DFT results

| crystal | space group | system | method | remark | result | experiment |
|---|---|---|---|---|---|---|
| rutile MnF2 | P42/mnm | - | DFT (PBE) | - | calculated smallest direct gap 2.289 eV | band gap 9.0 eV (rutile) |
| gamma-Nb4N3 | - | - | PET-OMAD-S (machine-learned potential) | - | volume per atom 11.7 Å3/atom | - |
| tetragonal perovskite TaRbO3 | P4mm, #99 | - | DFT (PBE) | without LO-TO splitting | highest phonon wavenumber at q = 0 (without LO–TO splitting) 600 cm⁻¹ | - |
| monoclinic Hg5CdTe6 | C2, #5 | +3% (001) biaxial strain | HSE06@PBE | - | calculated smallest direct gap 1.247 eV | - |